Calculated properties

[GGA-PBEsol] Ba2Sr2Ca3 (R-3m), Hf substituting for Ca (next to 3 Ba, 1 Ca and 4 Sr), 1 in 12: density of states within about 0.4 eV of the Fermi level = 1.474 states/eV per atom
[GGA-PBEsol] infinite-layer LaNiO2: density of states within about 0.4 eV of the Fermi level = 0.322 states/eV per atom, spin polarisation near the Fermi level = -5.48 %, largest spin moment on one atom = 0.105 μB
[optPBE-vdW] NiIn3 (P42/mnm): density of states within about 0.4 eV of the Fermi level = 0.488 states/eV per atom
[HSE06 hybrid DFT] Pt7Cu (Fm-3m), Rh substituting for Pt (next to 12 Pt), 1 in 28: density of states within about 0.4 eV of the Fermi level = 0.856 states/eV per atom
[HSE06 hybrid DFT] Sr7Ag3 (P6_3mc, hexagonal), Au substituting for Ag, 1 of 12 replaced: density of states within about 0.4 eV of the Fermi level = 0.709 states/eV per atom
[HSE12s] D022 Pd3In, Bi substituting for Pd (site 2 of 2), 1 of 24 replaced: density of states within about 0.4 eV of the Fermi level = 0.280 states/eV per atom
[GFN1-xTB (tight binding)] W2TiMoS8 (Pmm2, orthorhombic), O substituting for S (next to 2 Mo and 1 W), 1 of 32 replaced: density of states within about 0.4 eV of the Fermi level = 0.376 states/eV per atom
[r2SCAN+SOC] Ba2CaPd3Bi4 (P-4m2, tetragonal), neutral Pd vacancy (5-fold site), cell size N_atoms = 30: density of states within about 0.4 eV of the Fermi level = 0.469 states/eV per atom
[GGA-PBEsol] D019 MoCo3: density of states within about 0.4 eV of the Fermi level = 0.910 states/eV per atom, spin polarisation near the Fermi level = -2.06 %, largest spin moment on one atom = 0.314 μB
[HSE06 hybrid DFT] Au (Im-3m, cubic): density of states within about 0.4 eV of the Fermi level = 0.238 states/eV per atom
[r2SCAN meta-GGA] Hf4AuZn3 (Pmm2, orthorhombic), neutral Hf-on-Zn antisite (site 1 of 3), cell size N_atoms = 32: density of states within about 0.4 eV of the Fermi level = 0.809 states/eV per atom
[MS0] HfZrCS (P-6m2, hexagonal), P substituting for S (next to 6 Hf), 1 of 8 replaced: density of states within about 0.4 eV of the Fermi level = 0.193 states/eV per atom